First-principles data

[r2SCAN meta-GGA] orthorhombic RbK2Cl3 [Immm]: unit-cell parameter a = 4.515 angstrom, b-axis length = 6.415 angstrom, c lattice constant = 13.59 angstrom, theoretical density = 2.279 g/cm³, mean distance to the closest neighbouring atom = 3.154 angstrom, shortest interatomic distance = 3.131 angstrom
[r2SCAN meta-GGA] Cs6OTe2 [P-3], Sb substituting for Te, 1 in 6: unit-cell parameter a = 8.285 angstrom, c lattice constant = 6.591 angstrom, average distance from the dopant site to its 12 nearest neighbors = 4.111 angstrom, ΔV_atom/V_atom = 0.681 %
[HSE06 hybrid DFT] rhombohedral AcTlSe2 [R-3m]: unit-cell parameter a = 4.560 angstrom, c lattice constant = 23.10 angstrom, theoretical density = 7.058 g/cm³, mean distance to the closest neighbouring atom = 3.194 angstrom, shortest interatomic distance = 3.119 angstrom
[r2SCAN meta-GGA] rhombohedral MgY4AuZn2 [R-3m], In at the Mg position (In_{Mg}), 1 out of 4: unit-cell parameter a = 5.130 angstrom, c lattice constant = 25.08 angstrom, average distance from the dopant site to its 14 nearest neighbors = 3.354 angstrom, ΔV_atom/V_atom = -0.022 %
[r2SCAN meta-GGA] orthorhombic ZrTiTa2Si8 [Pmm2], Mn at the Ti position (Mn_{Ti}), 1 out of 4: unit-cell parameter a = 3.568 angstrom, b-axis length = 3.595 angstrom, c lattice constant = 14.11 angstrom, average distance from the dopant site to its 10 nearest neighbors = 2.628 angstrom, ΔV_atom/V_atom = -0.256 %
[r2SCAN meta-GGA] Hg5SeTe4 [Cm], Cd substituting for Hg (site 5 of 5), 1 in 15: unit-cell parameter a = 7.956 angstrom, b-axis length = 4.594 angstrom, c lattice constant = 18.94 angstrom, average distance from the dopant site to its 4 nearest neighbors = 2.829 angstrom, ΔV_atom/V_atom = -0.043 %
[HSE06 hybrid DFT] tetragonal Ag2UF8 [I4/mmm]: unit-cell parameter a = 5.943 angstrom, c lattice constant = 10.80 angstrom, theoretical density = 5.274 g/cm³, mean distance to the closest neighbouring atom = 2.196 angstrom, average distance from Ag to its 8 nearest neighbors = 2.594 angstrom
[r2SCAN meta-GGA] orthorhombic AuCu5Zn2 [Pbam], Ni at the Au position (Ni_{Au}), 1 out of 4: unit-cell parameter a = 5.248 angstrom, b-axis length = 10.44 angstrom, c lattice constant = 3.651 angstrom, average distance from the dopant site to its 12 nearest neighbors = 2.567 angstrom, ΔV_atom/V_atom = -1.943 %
[r2SCAN meta-GGA] monoclinic Au3SnP7 [P2_1/m]: unit-cell parameter a = 6.331 angstrom, b-axis length = 11.06 angstrom, c lattice constant = 6.450 angstrom
[r2SCAN meta-GGA] Y8SiSe3S4 [R-3m]: unit-cell parameter a = 8.013 angstrom, c lattice constant = 19.60 angstrom
[r2SCAN meta-GGA] tetragonal BaMgO2 [P4/nmm]: unit-cell parameter a = 3.936 angstrom, c lattice constant = 7.797 angstrom
[r2SCAN meta-GGA] CdHgS2 [R3m], Cu substituting for Hg, 1 in 7: unit-cell parameter a = 4.138 angstrom, c lattice constant = 20.29 angstrom, average distance from the dopant site to its 4 nearest neighbors = 2.300 angstrom, ΔV_atom/V_atom = -2.913 %